Calculated properties

[r2SCAN+rVV10] BiCdBaCs₂As [Pmc2₁]: mass per unit volume = 5.92 g/cc, energy relative to the most stable decomposition products = 30 meV/atom, cohesive energy Ec = 2.53 eV per atom
[DFT-r2SCAN] Ca₂Sb [I4/mmm]: mass per unit volume = 3.54 g/cc, energy relative to the most stable decomposition products = -3 meV/atom, cohesive energy Ec = 3.30 eV per atom [measured: Ca2Sb (I4mm): density = 3.65 g/cm³ (single crystal)]
[DFT-r2SCAN] ZnPt₂H [I-4m2]: mass per unit volume = 15.89 g/cc, energy relative to the most stable decomposition products = 93 meV/atom, cohesive energy Ec = 4.02 eV per atom, DOS at EF = 0.27 per eV per atom
[DFT-r2SCAN] Li₂SiO₃ [Cmc2₁]: mass per unit volume = 2.55 g/cc, energy relative to the most stable decomposition products = -42 meV/atom, cohesive energy Ec = 5.46 eV per atom [measured: density = 2.52 g/cm³ (298 K)]
[r2SCAN+U] FeCa₄O₅ [C2/m]: mass per unit volume = 3.79 g/cc, energy relative to the most stable decomposition products = 38 meV/atom
[DFT-r2SCAN] Hg2In3 [I4/mmm]: mass per unit volume = 9.71 g/cc, energy relative to the most stable decomposition products = 35 meV/atom, cohesive energy Ec = 1.61 eV per atom, DOS at EF = 0.45 per eV per atom
[DFT-r2SCAN] Al₆Cu₃Fe [P-3m1]: mass per unit volume = 4.73 g/cc, energy relative to the most stable decomposition products = -6 meV/atom, cohesive energy Ec = 4.04 eV per atom, DOS at EF = 0.22 per eV per atom
[DFT-r2SCAN] NiMo₅Si₂ [P-4m2]: mass per unit volume = 8.74 g/cc, energy relative to the most stable decomposition products = 194 meV/atom, cohesive energy Ec = 5.43 eV per atom, DOS at EF = 0.62 per eV per atom